Simulation summary

## LaOH in No. 166, (11-20) face, film 8.0 angstroms in thickness
MACE-MPA-0 (machine-learned potential) results
γ_surf: 0.86 J m-2

## Ta3Au intermetallic in No. 123, (110) face, film 4.8 angstroms in thickness
mBEEF results
γ_surf: 2.05 J m-2

## Zr2VAl3 intermetallic in No. 166, neutral antisite aluminum on the zirconium sublattice, 24-atom supercell, referenced to the pure elements
PET-MAD-S 1.6 (machine-learned potential) results
energy of formation: 0.82 eV

## Zr5In2Sn in I4/mcm, Ge substituting for In, 1 in 8
r2SCAN results
mean density of states in a window of roughly ±0.4 eV centred on EF: 1.005 states/eV per atom

## HfNb2Mo3 intermetallic in No. 123, substitutional scandium on the niobium site, sublattice concentration 1/8
HSE06 results
mean density of states in a window of roughly ±0.4 eV centred on EF: 0.923 states/eV per atom

## MoTlOI4 in No. 5
HSE06 results
remark: not the ground state
calculated E_gap: 0.89 eV

## HgZn4S2Te3 in No. 160, (11-20) face, film 8.3 angstroms in thickness
PBEsol results
ionization potential (IP): 5.30 eV

## In4Ga2PAs5 in Pm
r2SCAN results
calculated widest DOS gap near the Fermi level EF: 0.350 eV
calculated E_LUMO − E_HOMO: 0.350 eV

## W3Mo2S7Se3 in Cm, sheet, 1 layer
r2SCAN results
remark: doubtful
harmonic mean of the directional hole effective masses: 0.482 m_0

## Pb2TeO5 in No. 2, neutral antisite tellurium on the lead sublattice (site 2 of 2), periodic cell with 32 atoms
HSE06 results
average outward displacement of the defect's nearest neighbors: -0.124 Å
maximum host-atom displacement Δr_max: 1.033 Å

## Mo3Ti2S5Se5 in No. 8
r²SCAN+rVV10 results
ρ: 5.125 g/cm^3
mean NN distance: 2.422 Å
lattice constant a: 13.81 Å
cell parameter along the b axis: 3.334 Å
cell parameter along the c axis: 13.24 Å
lattice parameter β (conventional cell): 93.73 °

## barium zinc antimonide (BaZn2Sb2) in No. 139
r²SCAN+SOC results
mean density of states in a window of roughly ±0.4 eV centred on EF: 0.122 states/eV per atom

## scandium cobalt titanium silicide (ScCoTiSi2) in No. 12
PBEsol results
remark: without LO-TO splitting
top zone-centre optical mode: 448 cm⁻¹

## Zr3Pt2Ni intermetallic in No. 11
PBEsol results
formation energy from the elements: -0.88 eV atom⁻¹

## VW8 in I4/mmm
PET-OMat-S (machine-learned potential) results
lowest ω_opt(Γ) (< 0 if imaginary): 120.5 cm⁻¹

## SnO in P212121, (010) surface, 5.4 Å film
r²SCAN+D3(BJ)-ATM results
CBM depth below vacuum: 3.33 eV
observed: SnO (P4/nmm): electron affinity 3.8 eV (printed film about 4 nm thick, UPS)

## titanium vanadium silicide (Ti7V3Si6) in No. 189, substitutional molybdenum on the vanadium site, sublattice concentration 1/6
LDA results
mean density of states in a window of roughly ±0.4 eV centred on EF: 0.879 states/eV per atom
spin polarization P close to the Fermi level: 4.46 %
maximum local spin moment: 0.613 μB

## CrRh2Co intermetallic in No. 139, (100) face, film 5.6 angstroms in thickness
r2SCAN results
mean NN distance: 2.577 Å
separation of the film's two opposite outermost atomic planes: 3.763 Å
smallest interatomic separation: 2.552 Å

## Pt4SSe4Te3 in No. 6
r²SCAN+rVV10 results
lattice constant a: 6.632 Å
cell parameter along the b axis: 3.843 Å
cell parameter along the c axis: 10.40 Å

## BeGeN2 in No. 33, (100) face, film 12.9 angstroms in thickness
optB86b-vdW results
remark: doubtful: it includes the strain energy of another functional's geometry
γ_surf: 2.36 J m-2

## Ga6Al2N5P3 in No. 6, neutral gallium vacancy defect (site 6 of 6), 32-atom supercell, referenced to the pure elements
r2SCAN results
remark: doubtful
energy of formation: 3.26 eV

## CaIr2SiGe in No. 129, (100) face, film 4.1 angstroms in thickness
MACE-MPA-0 (machine-learned potential) results
γ_surf: 1.25 J m-2

## La2Cu2Ga in P4/mbm, (101) surface, 5.2 Å film
WC results
remark: doubtful
mean density of states in a window of roughly ±0.2 eV centred on EF: 0.802 states/eV per atom

## calcium titanium oxide (CaTi2O4) in No. 63
PBEsol+DMFT results
largest long-lived d-shell local moment in the paramagnetic state: 0.219 μB
largest unscreened (instantaneous) d-shell local moment: 1.336 μB

## barium iron nitride (Ba3FeN3) in No. 176, substitutional chlorine on the nitrogen site, sublattice concentration 1/12
LDA results
remark: doubtful: it includes the strain energy of another functional's geometry
substitution energy E_sub: -0.27 eV

## tin titanium oxide (Sn2TiO4) in No. 135, substitutional palladium on the tin site, sublattice concentration 1/8
BLYP results
total magnetic moment per cell: 0.000 μB
maximum local spin moment: 0.000 μB

## Pd3Au4Cu intermetallic in No. 12, neutral copper vacancy defect, periodic cell with 32 atoms
vdW-DF-cx results
remark: doubtful: the average over energy may be far from the value at the Fermi level itself, and can even change the other way
mean density of states in a window of roughly ±0.4 eV centred on EF: 0.607 states/eV per atom

## NbMo3 intermetallic in No. 71
r2SCAN results
mean density of states in a window of roughly ±0.4 eV centred on EF: 0.495 states/eV per atom

## hafnium zirconium tungsten carbide (HfZrW2C4) in No. 12, (010) face, film 6.3 angstroms in thickness
HSE06 results
E_vac − EF: 3.68 eV

## cesium potassium sulfide (CsKS) in No. 129, (100) face, film 12.6 angstroms in thickness
HSEsol results
remark: doubtful: it includes the strain energy of another functional's geometry
γ_surf: 0.25 J m-2

## Mg2YPd intermetallic in No. 63, substitutional gold on the palladium site, sublattice concentration 1/6
r²SCAN+SOC results
remark: doubtful: it includes the strain energy of another functional's geometry
substitution energy E_sub: -0.15 eV

## La2Cu5Au intermetallic in No. 38
PET-OMat-S (machine-learned potential) results
incompressibility: 76 GPa